DFT results

1. Ca2InRuO6 [C2/m]: r2SCAN meta-GGA lowest optical vibration at Γ 88 cm⁻¹
2. trigonal InSiTe₃ [P3̄1m]: r²SCAN+rVV10 lowest optical vibration at Γ 38 cm⁻¹, highest vibration at Γ, with the longitudinal shift 488 cm⁻¹, static permittivity across the layers 9.34
3. langasite-type Ba₃Fe₃SbSi₂O₁₄: r²SCAN+U lowest optical vibration at Γ 65 cm⁻¹
4. PbPr2Se4 [I-42d]: r²SCAN+rVV10 lowest optical vibration at Γ 32 cm⁻¹, top vibration frequency 202 cm⁻¹
5. orthorhombic MgVO₃ [Cmcm]: r2SCAN meta-GGA lowest optical vibration at Γ 93 cm⁻¹
6. tetragonal Cu₂MgSnS₄ (copper magnesium tin sulfide) [I4̄2m]: r²SCAN+rVV10 lowest optical vibration at Γ 73 cm⁻¹, highest vibration at Γ, with the longitudinal shift 378 cm⁻¹, largest principal static permittivity 10.0
7. tetragonal HfGeTe [P4/nmm]: vdW-DF-cx lowest optical vibration at Γ 77 cm⁻¹, highest vibration at Γ, without the longitudinal shift 212 cm⁻¹
8. orthorhombic GeAsSe [Pnna]: r²SCAN+rVV10 lowest optical vibration at Γ 26 cm⁻¹, highest vibration at Γ, with the longitudinal shift 323 cm⁻¹, mean frequency of the polar vibrations 75 cm⁻¹
9. cubic Gd₃YO₆ [Ia3̄]: r2SCAN meta-GGA lowest optical vibration at Γ 95 cm⁻¹
10. LiNi2H3P4O14 [Cc]: r²SCAN+U lowest optical vibration at Γ 76 cm⁻¹
11. orthorhombic Ca₃Ga₄O₉ [Cmm2]: r²SCAN+rVV10 lowest optical vibration at Γ 61 cm⁻¹, highest vibration at Γ, with the longitudinal shift 798 cm⁻¹
12. orthorhombic Gd₃GaS₆ [Cmc2₁]: r2SCAN meta-GGA lowest optical vibration at Γ 68 cm⁻¹
13. defect chalcopyrite cadmium indium telluride: r²SCAN+rVV10 lowest optical vibration at Γ 46 cm⁻¹, top vibration frequency 184.9 cm⁻¹
14. CuPt-ordered GaAlAs2 [R3m]: r²SCAN+rVV10 lowest optical vibration at Γ 69 cm⁻¹, highest vibration at Γ, with the longitudinal shift 389 cm⁻¹, largest principal static permittivity 11.7
15. Ca2FeAlO5 [Ima2]: r²SCAN+U lowest optical vibration at Γ 74 cm⁻¹
16. monoclinic MnAsO₄ (manganese(III) arsenate) [P2₁/c]: r²SCAN+U lowest optical vibration at Γ 57 cm⁻¹